DFT results

Formula; Space group; Case; Theory; Nearest-neighbour distance dNN of P (neighbour: Mg), charge -1 [Å]; Δr(P) from the lattice site, q = -1 [Å]; Nearest-neighbour distance dNN of P (neighbour: Mg), charge -2 [Å]; Δr(P) from the lattice site, q = -2 [Å]
Mg3CdTe4; P-43m; P on Cd's site, an ordered alloy; HSE06; 2.48; 2.76; 2.47; 2.59